EuOH (R-3m, no. 166) / PET-OMat-S (machine-learned potential) (remark: without LO-TO splitting) / highest zone-center phonon: 847 cm⁻¹
Zn4SeTe3 (Pmm2) / DFT-PBEsol / lowest optical phonon at the zone centre (negative if imaginary): 48.71 cm⁻¹
TaWMoAs3 (R3, no. 146), constrained to the TaWMoP3 lattice / DFT-HSE06 / calculated band gap: 0.00 eV
YAuSTe (R-3m) / DFT-HSE06 / density: 7.295 g/cm³ / mean distance to the nearest neighbour: 2.748 Å / lattice constant a: 4.491 Å / lattice constant c: 34.84 Å / mean distance from the Au site to its 4 nearest neighbours: 2.874 Å